Simulation summary

With HSE, we obtain for Sc3RhAl3Si2 (space group P-62m) (remark: doubtful: it includes the strain energy of another functional's geometry) a formation energy per atom of -0.98 eV atom⁻¹.

Calculations on Sr2CaPt3Si6 (space group C2/m) with SevenNet-0 (machine-learned potential) yield a formation energy per atom of -0.72 eV atom⁻¹.